formula & space group & case & method & bulk modulus B_0 [GPa] \\
\hline
LuNiC & P42/mmc & - & DFT (r2SCAN) & 154 \\
BaICl & Pnma & - & r2SCAN+rVV10 & 32 \\
CeTiS2 & P-3m1 & - & DFT (PBE) & 89 \\
NiGa3 & Cmmm & - & DFT (r2SCAN) & 103 \\
TlCu4Se3 & P4/mmm & - & DFT (r2SCAN) & 51 \\
HoRuGe & Pnma & - & DFT (PBE) & 126 \\
CoFeO2(OH)2 & P21/c & - & r2SCAN+rVV10 & 198 \\
Ti3NbHg2C2 & P3m1 & - & DFT (r2SCAN) & 145 \\
Sc3NiPd2Ga3 & P-62m & - & DFT (r2SCAN) & 119 \\
Y2CoIn8 & P4/mmm & - & DFT (r2SCAN) & 69 \\
CaTbMg2 & Fm-3m & - & DFT (PBE) & 34 \\
monoclinic SiAs & - & - & DFT (r2SCAN) & 24 \\
trigonal Na3InCl6 & P-31c & - & DFT (PBE) & 18 \\
Ti4VO5 & C2/m & no spin & DFT (r2SCAN) & 210 \\
Re2Ni2Ir & Cmcm & - & DFT (r2SCAN) & 332 \\
PtPb2 & I4/mmm & - & DFT (r2SCAN) & 39 \\